Computed values

- CuAu-ordered CuAlSe2, +1.6% uniaxial strain along [110]: sX-LDA lowest optical phonon at the zone centre (negative if imaginary) 77.09 cm⁻¹
- In4N2PAs (P3m1): DFT (r2SCAN) lowest optical phonon at the zone centre (negative if imaginary) 35.07 cm⁻¹
- BaBiPO6 (P312): r2SCAN+D3(BJ) lowest optical phonon at the zone centre (negative if imaginary) 95.98 cm⁻¹, mean electronic relative permittivity 3.943, long-wavelength refractive index (mean over directions) 1.986, birefringence (extraordinary less ordinary index) -0.338
- Ga7P5Sb2 (R3m), on the lattice of In7P5Sb2: PET-MAD-S 1.6 (machine-learned potential) lowest optical phonon at the zone centre (negative if imaginary) 32.44 cm⁻¹
- HfZr2 (P6/mmm), -1.5% biaxial strain in the (0001) plane: HSE03 lowest optical phonon at the zone centre (negative if imaginary) 113.6 cm⁻¹
- YPdAs (P63mc): hybrid DFT (HSE06) lowest optical phonon at the zone centre (negative if imaginary) 74.92 cm⁻¹
- Pt5Au (P4/mmm): DFT (PBEsol) lowest optical phonon at the zone centre (negative if imaginary) 46.58 cm⁻¹
- ordered PdSi0.25Ge0.75 (Pmm2): DFT (PBEsol) lowest optical phonon at the zone centre (negative if imaginary) -58.19 cm⁻¹